Computed values

compound & theory & W-N distance (new bond in the first product) [Å] & W-N Mayer bond order (new bond in the first product) & Hirshfeld charge on the W in the first product [e] & Si-Br distance (new bond in the second product) [Å] & Si-Br Mayer bond order (new bond in the second product) & Hirshfeld charge on the Si in the second product [e] \\
\hline
homogeneous gas-phase ligand metathesis WBr₅ + SiH₃N(CH₃)₂ → W(N(CH₃)₂)Br₄ + SiH₃Br & ωB97X-D3(BJ) & 1.85 & 1.39 & 0.45 & 2.21 & 1.13 & 0.31 \\